Calculated properties

Cs3Bi2 (C2/c) by HSE06 -> largest sphere-integrated Bi moment magnitude 0.15 μ_B